Q: What does DFT (r2SCAN) give for a neutral vacant Co site in orthorhombic PtCoWTi (Pmmm) (supercell of 32 atoms)?
A: The mean outward displacement of first-shell atoms from the defect site is 0.012 angstrom and the maximum host-atom displacement is 0.107 angstrom.

Task: estimate the HSE06+D3(BJ) result for a neutral vacant Se site (site 2 of 3) in triclinic PdSe6Br2 (P-1) (27-atom supercell, referenced to the pure elements) (remark: doubtful: it includes the strain energy of another functional's geometry).
Answer: E_f 1.44 eV